Task: estimate the PET-OMAD-S (machine-learned potential) result for monoclinic Sr6Te3S2Se (space group C2).
Answer: Hill-averaged shear modulus G_H 25.55 GPa, aggregate Young's modulus Y (VRH) 63.47 GPa, highest phonon frequency at q = 0 for the cell used in the calculation 208.6 cm⁻¹, enthalpy of mixing ΔH_mix from the C2/m end members Sr6S5Se and Sr6Te5Se 31.80 meV per atom, VRH Poisson's ratio 0.242 and aggregate compressional wave velocity V_P 4.045 km/s